DFT results

When La2In2BiSb3 (Pm, #6) is calculated with r2SCAN+rVV10, the magnetization M is 0.00 μ_B/atom.
We ran DFT-HSE06 on sodium metaborate (I-42d, #122) and found that its magnetization M is 0.00 μ_B/atom.
We ran r2SCAN+U on Sr2Pb2CePrCu3O10 (Cm, #8) (remark: 4f moments left out) and found that its magnetization M is 0.00 μ_B/atom.
We ran DFT-r2SCAN on Ti3TaN4 (I4/mmm, #139) and found that its magnetization M is 0.00 μ_B/atom.
We ran r2SCAN+rVV10 on Li2Sr3Ge3 (Cmcm, #63) and found that its magnetization M is 0.00 μ_B/atom.
We ran DFT-r2SCAN on Sc6Zr2N7 (Fm-3m, #225) and found that its magnetization M is 0.00 μ_B/atom.
We ran r2SCAN+rVV10 on calcium orthoplumbate (Pbam, #55) and found that its magnetization M is 0.00 μ_B/atom.
We ran r2SCAN+U on NiSnGe2O7 (P1) (remark: the magnetic order is undecided) and found that its magnetization M is 0.00 μ_B/atom.
We ran DFT-r2SCAN on ScMoC2 (P63/mmc, #194) and found that its magnetization M is 0.00 μ_B/atom.
We ran DFT-r2SCAN on Hf11C8Cl6 (P3m1, #156) and found that its magnetization M is 0.00 μ_B/atom.
When PbMg4GeV2O12 (I212121, #24) is calculated with DFT-r2SCAN, the magnetization M is 0.00 μ_B/atom.
We ran r2SCAN+rVV10 on V3SbO10 (P4/n, #85) and found that its magnetization M is 0.00 μ_B/atom.